Simulation summary

compound & case & theory & remark & result \\
\hline
gaseous Si(CH3)3(N(CH3)2) & 10 Pa in 100 Pa of N2 & unimolecular rate theory on PBE0-D3(BJ) & the same calculation in ωB97M-V missed its lab check on main-group rates; faster routes may be missing & upper bound on the total one-step unimolecular decomposition rate constant, as log10(k/s⁻¹), at 100 °C -28.0; upper bound on the total one-step unimolecular decomposition rate constant, as log10(k/s⁻¹), at 200 °C -17.9; upper bound on the total one-step unimolecular decomposition rate constant, as log10(k/s⁻¹), at 300 °C -11.4; upper bound on the total one-step unimolecular decomposition rate constant, as log10(k/s⁻¹), at 400 °C -6.8; temperature at which the maximum estimate of the total one-step unimolecular dissociation rate reaches 0.01 s⁻¹ 550 °C \\
gaseous SiF2(CH3)2 & 10 Pa in 100 Pa of N2 & unimolecular rate theory on ωB97M(2)//PBE0-D3(BJ) & the same calculation in ωB97M-V missed its lab check on main-group rates; faster routes may be missing & upper bound on the total one-step unimolecular decomposition rate constant, as log10(k/s⁻¹), at 100 °C -37.9; upper bound on the total one-step unimolecular decomposition rate constant, as log10(k/s⁻¹), at 200 °C -26.6; upper bound on the total one-step unimolecular decomposition rate constant, as log10(k/s⁻¹), at 300 °C -18.9; upper bound on the total one-step unimolecular decomposition rate constant, as log10(k/s⁻¹), at 400 °C -13.4; temperature at which the maximum estimate of the total one-step unimolecular dissociation rate reaches 0.01 s⁻¹ 775 °C \\
gaseous AlH2Cp & 10 Pa in 100 Pa of N2 & unimolecular rate theory on CCSD(T)//PBE0-D3(BJ) & the same calculation in ωB97M-V missed its lab check on main-group rates & upper bound on the total one-step unimolecular decomposition rate constant, as log10(k/s⁻¹), at 100 °C -17.1; upper bound on the total one-step unimolecular decomposition rate constant, as log10(k/s⁻¹), at 200 °C -10.7; upper bound on the total one-step unimolecular decomposition rate constant, as log10(k/s⁻¹), at 300 °C -6.6; upper bound on the total one-step unimolecular decomposition rate constant, as log10(k/s⁻¹), at 400 °C -3.7; temperature at which the maximum estimate of the total one-step unimolecular dissociation rate reaches 0.01 s⁻¹ 475 °C \\
gaseous Al(N(CH3)2)2(EtCp) & 10 Pa in 100 Pa of N2 & unimolecular rate theory on r2SCAN-D4//PBE0-D3(BJ) & the same calculation in ωB97M-V missed its lab check on main-group rates & upper bound on the total one-step unimolecular decomposition rate constant, as log10(k/s⁻¹), at 100 °C -7.5; upper bound on the total one-step unimolecular decomposition rate constant, as log10(k/s⁻¹), at 200 °C -3.2; upper bound on the total one-step unimolecular decomposition rate constant, as log10(k/s⁻¹), at 300 °C -0.3; upper bound on the total one-step unimolecular decomposition rate constant, as log10(k/s⁻¹), at 400 °C 2.0; temperature at which the maximum estimate of the total one-step unimolecular dissociation rate reaches 0.01 s⁻¹ 235 °C \\
gaseous Al(CH3)2Cp & 10 Pa in 100 Pa of N2 & unimolecular rate theory on r2SCAN-D4//PBE0-D3(BJ) & the same calculation in ωB97M-V missed its lab check on main-group rates & upper bound on the total one-step unimolecular decomposition rate constant, as log10(k/s⁻¹), at 100 °C -23.4; upper bound on the total one-step unimolecular decomposition rate constant, as log10(k/s⁻¹), at 200 °C -14.6; upper bound on the total one-step unimolecular decomposition rate constant, as log10(k/s⁻¹), at 300 °C -8.8; upper bound on the total one-step unimolecular decomposition rate constant, as log10(k/s⁻¹), at 400 °C -4.7; temperature at which the maximum estimate of the total one-step unimolecular dissociation rate reaches 0.01 s⁻¹ 485 °C \\
gaseous CHCCCH & 10 Pa in 100 Pa of N2 & unimolecular rate theory on ωB97M-V//PBE0-D3(BJ) & this method missed its lab check on main-group rates; faster routes may be missing & upper bound on the total one-step unimolecular decomposition rate constant, as log10(k/s⁻¹), at 100 °C -58.1; upper bound on the total one-step unimolecular decomposition rate constant, as log10(k/s⁻¹), at 200 °C -42.1; upper bound on the total one-step unimolecular decomposition rate constant, as log10(k/s⁻¹), at 300 °C -31.8; upper bound on the total one-step unimolecular decomposition rate constant, as log10(k/s⁻¹), at 400 °C -24.5 \\
gaseous Mo(PhMe)2 & 10 Pa in 100 Pa of N2 & unimolecular rate theory on ωB97M-V//PBE0-D3(BJ) & this method missed its lab check on main-group rates; unsure, as CCSD(T) disagrees & upper bound on the total one-step unimolecular decomposition rate constant, as log10(k/s⁻¹), at 100 °C -26.6; upper bound on the total one-step unimolecular decomposition rate constant, as log10(k/s⁻¹), at 200 °C -16.6; upper bound on the total one-step unimolecular decomposition rate constant, as log10(k/s⁻¹), at 300 °C -10.2; upper bound on the total one-step unimolecular decomposition rate constant, as log10(k/s⁻¹), at 400 °C -5.6; temperature at which the maximum estimate of the total one-step unimolecular dissociation rate reaches 0.01 s⁻¹ 510 °C \\
gaseous SiH3CH2CHCH2 & 10 Pa in 100 Pa of N2 & unimolecular rate theory on r2SCAN-D4//PBE0-D3(BJ) & the same calculation in ωB97M-V missed its lab check on main-group rates; faster routes may be missing & upper bound on the total one-step unimolecular decomposition rate constant, as log10(k/s⁻¹), at 100 °C -18.9; upper bound on the total one-step unimolecular decomposition rate constant, as log10(k/s⁻¹), at 200 °C -11.1; upper bound on the total one-step unimolecular decomposition rate constant, as log10(k/s⁻¹), at 300 °C -6.1; upper bound on the total one-step unimolecular decomposition rate constant, as log10(k/s⁻¹), at 400 °C -2.6; temperature at which the maximum estimate of the total one-step unimolecular dissociation rate reaches 0.01 s⁻¹ 420 °C \\
gaseous CH3CH(CH3)NH2 & 10 Pa in 100 Pa of N2 & unimolecular rate theory on ωB97M-V//PBE0-D3(BJ) & this method missed its lab check on main-group rates & upper bound on the total one-step unimolecular decomposition rate constant, as log10(k/s⁻¹), at 100 °C -26.6; upper bound on the total one-step unimolecular decomposition rate constant, as log10(k/s⁻¹), at 200 °C -17.9; upper bound on the total one-step unimolecular decomposition rate constant, as log10(k/s⁻¹), at 300 °C -11.8; upper bound on the total one-step unimolecular decomposition rate constant, as log10(k/s⁻¹), at 400 °C -7.2; temperature at which the maximum estimate of the total one-step unimolecular dissociation rate reaches 0.01 s⁻¹ 565 °C \\
gaseous AlH3(N(CH3)3) & 10 Pa in 100 Pa of N2 & unimolecular rate theory on ωB97M-V//PBE0-D3(BJ) & this method missed its lab check on main-group rates & upper bound on the total one-step unimolecular decomposition rate constant, as log10(k/s⁻¹), at 100 °C -1.3; upper bound on the total one-step unimolecular decomposition rate constant, as log10(k/s⁻¹), at 200 °C 2.3; upper bound on the total one-step unimolecular decomposition rate constant, as log10(k/s⁻¹), at 300 °C 4.2; upper bound on the total one-step unimolecular decomposition rate constant, as log10(k/s⁻¹), at 400 °C 5.3; temperature at which the maximum estimate of the total one-step unimolecular dissociation rate reaches 0.01 s⁻¹ 85 °C \\
gaseous Cu(P(CH3)3)Cp & 10 Pa in 100 Pa of N2 & unimolecular rate theory on PBE0-D3(BJ) & the same calculation in ωB97M-V missed its lab check on main-group rates & upper bound on the total one-step unimolecular decomposition rate constant, as log10(k/s⁻¹), at 100 °C -12.4; upper bound on the total one-step unimolecular decomposition rate constant, as log10(k/s⁻¹), at 200 °C -5.8; upper bound on the total one-step unimolecular decomposition rate constant, as log10(k/s⁻¹), at 300 °C -1.5; upper bound on the total one-step unimolecular decomposition rate constant, as log10(k/s⁻¹), at 400 °C 1.5; temperature at which the maximum estimate of the total one-step unimolecular dissociation rate reaches 0.01 s⁻¹ 285 °C \\
gaseous Ir(CH2CHCHCH2)Cp & 10 Pa in 100 Pa of N2 & unimolecular rate theory on r2SCAN-D4//PBE0-D3(BJ) & the same calculation in ωB97M-V missed its lab check on main-group rates; the fastest channel needs a change of spin, so may be far slower & upper bound on the total one-step unimolecular decomposition rate constant, as log10(k/s⁻¹), at 100 °C -37.7; upper bound on the total one-step unimolecular decomposition rate constant, as log10(k/s⁻¹), at 200 °C -26.0; upper bound on the total one-step unimolecular decomposition rate constant, as log10(k/s⁻¹), at 300 °C -18.4; upper bound on the total one-step unimolecular decomposition rate constant, as log10(k/s⁻¹), at 400 °C -13.0; temperature at which the maximum estimate of the total one-step unimolecular dissociation rate reaches 0.01 s⁻¹ 755 °C \\